Computed values

| Crystal | Space group | Functional | Pugh ratio (K/G) | v_l [km s⁻¹] | Transverse speed of sound [km s⁻¹] | Average sound velocity [km s⁻¹] | θ_D [K] | Glass limit of κ_lat [W m⁻¹ K⁻¹] |
|---|---|---|---|---|---|---|---|---|
| MgInAlTe₄ (magnesium indium aluminum telluride) | I4̄ | r2SCAN+rVV10 | 1.85 | 3.28 | 1.84 | 2.04 | 189 | 0.37 |